Within ωB97X-D3(BJ), gaseous Si(OMe)3(dmp) (name: (3-dimethylaminopropyl)trimethoxysilane) is found to have a largest C-Si-O angle of 117 degrees, a smallest N-Si-O angle of 73 degrees, a largest N-Si-O angle of 174 degrees, a smallest O-Si-O angle of 101 degrees and a largest O-Si-O angle of 114 degrees.